With r2SCAN+rVV10, we obtain for the reaction N-H* + Hf(NMe2)4 → N-Hf(NMe2)3* + HNMe2 (Hf(NMe2)4 = tetrakis(dimethylamido)hafnium) on amorphous Si3N4 with 4.3 F and 4.3 NH per nm² (1.16 nm² cell) (remark: its edge-sharing tetrahedra may be unusually reactive; one patch of a glass that a learned potential made; the slab has a lower form) a length of the new Hf-N bond in the product of 2.05 Å. With r2SCAN+rVV10, we obtain for the reaction O-HfCl3* + Me2NNH2 → O-HfCl2(NHNMe2)* + HCl (co-reactant's ligand exchange; following O-H* + HfCl4 → O-HfCl3* + HCl; the grafted Hf is bonded to one O and one OH of the surface) on alpha-cristobalite SiO$_{2}$ (101) surface, single silanol coverage 4.9 /nm² (surface cell area 1.63 nm²) a length of the new Hf-N bond in the product of 1.99 Å.